Calculated properties

The (10-1) face of AgMo3O6(PO4)2 in P2_1/m (top layer Ag (out of AgMo), then 2 O, Mo, O, O, O, O, Mo (out of AgMo) and P, from the bulk band edges) was studied in r²SCAN+U, where its ionization potential (IP) equals 6.44 eV. The (100) face of half-Heusler TiPtSn (top layer TiSn, then Pt, from the bulk band edges) was studied in HSE06, where its ionization potential (IP) equals 4.77 eV. Within HSE06, the (110) surface of C7H9BrCuN in C2/c (ending in half a plane of H over H (out of CH), CH (out of C2H), H, H, half a plane of C, C, C (out of C2H), C (out of CH), 3 H, C, half a plane of H and C, from the bulk band edges) is found to have an ionization potential (IP) of 4.19 eV. The (001) face of γ-Cu2V2O7 (top layer half a layer of Cu, then O, 2 O and V, from the bulk band edges) was studied in r2SCAN, where its ionization potential (IP) equals 6.95 eV. The (201) surface of ZrP2S6 in P42/m (ending in S over S, from the bulk band edges) was studied in r2SCAN, where its ionization potential (IP) equals 6.29 eV. The (210) surface of MgCd7Te8 in F-43m (ending in half a plane of Te over MgCd3, from the bulk band edges) was studied in r²SCAN+rVV10, where its ionization potential (IP) equals 5.99 eV. The (110) face of Ba2ZnTeO6 in Fm-3m (top layer 2 O, then Ba2ZnTeO2, from the bulk band edges) was studied in HSE06, where its ionization potential (IP) equals 7.35 eV. The (011) face of BaZn2O3 in Immm (top layer half a layer of Ba, then O, from the bulk band edges) was studied in r2SCAN, where its ionization potential (IP) equals 3.11 eV. Within r2SCAN, the (102) face of Al4C2SeS in I-4 (top layer Al, then Al2C2SeS, from the bulk band edges) is found to have an ionization potential (IP) of 5.87 eV. Within HSE06, the (112) face of Si2BP in I-42d (top layer Si, then Si and BP, from the bulk band edges) is found to have an ionization potential (IP) of 5.66 eV. The (210) face of ordered Ba0.25Sr0.75O in Pm-3m (top layer SrO (out of BaSrO2), then Sr2O2, from the bulk band edges) was studied in HSE06, where its ionization potential (IP) equals 4.17 eV. The (10-2) face of Na2CuF4 in P2_1/c (top layer Na, then F, from the bulk band edges) was studied in r2SCAN, where its ionization potential (IP) equals 5.28 eV. Within r²SCAN+rVV10, the (100) face of ordered Hg0.5Zn0.5Te in Pmc2_1 (top layer ZnTe, then HgTe, from the bulk band edges) is found to have an ionization potential (IP) of 5.10 eV. Within HSE06, the (001) face of AuI in P4_2/ncm (top layer I, then 2 Au, from the bulk band edges) is found to have an ionization potential (IP) of 5.32 eV. Within HSE06, the (110) face of Zn2GeSiN4 in I-4 (top layer N, then ZnSi, from the bulk band edges) is found to have an ionization potential (IP) of 7.09 eV. Within r2SCAN, the (100) face of NaCl-type SrO (top layer SrO, then SrO, from the bulk band edges) is found to have an ionization potential (IP) of 3.94 eV. Within r2SCAN, the (0001) surface of BaAl2O4 in P6322 (ending in BaO over Al, from the bulk band edges) is found to have an ionization potential (IP) of 5.37 eV. The (0001) face of Gd2(C3H2O6)3·6H2O in R32 (top layer 3 H, then 3 H, 3 O and Gd, from the bulk band edges) was studied in r²SCAN+rVV10, where its ionization potential (IP) equals 6.31 eV. The (001) surface of BiMnS2Cl in Pnma (ending in Mn over S, from the bulk band edges) was studied in HSE06, where its ionization potential (IP) equals 6.90 eV. The (10-11) face of SrMg2N2 in P-3m1 (top layer Mg, then N, from the bulk band edges) was studied in HSE06, where its ionization potential (IP) equals 3.24 eV. The (101) face of CaLa2Cu2O6 in I4/mmm (top layer CuO, then O, from the bulk band edges) was studied in HSE06, where its ionization potential (IP) equals 4.99 eV. Within r2SCAN, the (010) surface of La2MgTiO6 in P21/c (ending in 2 O over La, from the bulk band edges) is found to have an ionization potential (IP) of 6.46 eV. Within r²SCAN+U, the (11-20) face of LaCrO3 in R-3c (top layer 2 O, then O, from the bulk band edges) is found to have an ionization potential (IP) of 5.47 eV. Within HSE06, the (110) surface of Ga2Te5 in I4/m (ending in half a plane of Te over Te and Te, from the bulk band edges) is found to have an ionization potential (IP) of 5.39 eV. Within r2SCAN, the (101) face of RbCuO in I4/mmm (top layer half a layer of Rb, then O, from the bulk band edges) is found to have an ionization potential (IP) of 1.89 eV. Within HSE06, the (10-1) surface of Sr2CaIrO6 in P21/c (ending in O over O, from the bulk band edges) is found to have an ionization potential (IP) of 6.27 eV. The (101) face of Ag2GaAlTe4 in I-4 (top layer Ag, then Te, Ag, Te and Al, from the bulk band edges) was studied in r²SCAN+rVV10, where its ionization potential (IP) equals 5.18 eV. The (211) face of CaFe3Ti4O12 in Im-3 (top layer O, then O and O, from the bulk band edges) was studied in HSE06, where its ionization potential (IP) equals 6.31 eV. Within r²SCAN+rVV10, the (10-17) face of As2Te2S in R-3m (top layer Te, then As, from the bulk band edges) is found to have an ionization potential (IP) of 5.18 eV. Within HSE06, the (110) face of TeO2 in Pmc2_1 (top layer O, then TeO, from the bulk band edges) is found to have an ionization potential (IP) of 7.77 eV. The (100) face of Hg2CdS3 in Cmc2_1 (top layer HgS, then CdS, from the bulk band edges) was studied in r²SCAN+rVV10, where its ionization potential (IP) equals 5.30 eV. Within HSE06, the (011) face of LiYSiO4 in P2_1/c (top layer Li, then O, from the bulk band edges) is found to have an ionization potential (IP) of 6.85 eV.